| Formula | Space group | Case | Theory | Remark | Result |
|---|---|---|---|---|---|
| phenacite-type Ge$_3$N$_4$ | - | (0001) surface, t$_{film}$ = 6.2 Å | WC | - | electron affinity 5.16 eV |
| GeGa$_2$Te$_4$ | R3m | - | rev-vdW-DF2 | - | mean atomic volume 27.1 Å³/atom |
| Sn2GeSTe2 | P3m1 | (11-20) surface, 6.3 Å film | r2SCAN | - | electron affinity 4.11 eV |
| Cu2TeSe | P-6m2 | (11-20) surface, 8.1 Å film | PBEsol | - | calculated band gap 0.00 eV |
| CsI | Fm-3m | (001) surface, 11.7 Å film | LDA (VWN) | doubtful: it includes the strain energy of another functional's geometry | E$_{surf}$ 0.11 J m-2 |
| B$_6$PN$_5$ | P31m | - | r2SCAN | - | CBM effective mass 0.40 m₀ |
| RuCuAl4 | I422 | (100) surface, 8.9 Å film | rev-vdW-DF2 | - | D(E) averaged from about 0.2 eV below to about 0.2 eV above E$_F$ 0.531 states/eV per atom |
| Ga2NAs | R3m | S substituting for N, 25% S | PBE | - | D(E) averaged from about 0.4 eV below to about 0.4 eV above E$_F$ 0.175 states/eV per atom |